crystal	case	theory	remark	nuclear quadrupole interaction constant C_Q(¹¹⁵In) [MHz]
amorphous phase of InGaZnO4 (270 K/ps quench)	In atom (bonded to 6 O; 3.48 Å from the defect) at interstitial H (charge +1; as a hydroxyl; nearest metals Zn at 2.6 Å, Ga at 2.7 Å, In at 2.7 Å, Zn at 2.7 Å and Zn at 2.8 Å)	HSE06 on r2SCAN geometries	such values missed their lab check, which had only other elements; a learned potential made the glass	167